Within HSE06-D3(BJ)//r²SCAN+rVV10 with a ωB97M-V cluster correction, the etch step (*O)3SiCl + Cl2(g) → (*O)2SiCl2 + *OCl (Cl2 breaking the Si-O back bond) on α-cristobalite SiO2(101) with a surface chlorine density of 4.9 nm⁻² (lateral cell size: 1.63 nm²) (remark: r2SCAN+rVV10 missed its lab check on barriers; a lower path may exist) is found to have a forward barrier from the adsorbed state of 3.62 eV, a ΔETS vs. isolated reactants of 3.34 eV, a reverse barrier height of 1.11 eV and an overall energy barrier (largest rise from any state to a later one) of 3.62 eV.